According to RPBE//rev-vdW-DF2, the reaction Al(C2H5)Cl2* → AlCl2* + C2H5* on Al-terminated RuAl(100) has an energy barrier for the surface reaction from the adsorbed initial state of 1.10 eV and an E_TS relative to the gas-phase reactant of -0.20 eV. According to r2SCAN + a Boltzmann size-effect model, half-Heusler SnCuMg ((111) top surface, current along [10-1], single crystal with fully diffuse surfaces) (remark: not checked against measurements; its bulk resistivity comes from a calculation that missed its lab check) has a ρ_film (5 nm, 295 K) of 16.9 μΩ cm, a ρ_film (10 nm, 295 K) of 11.4 μΩ cm and a ρ_film (20 nm, 295 K) of 8.51 μΩ cm.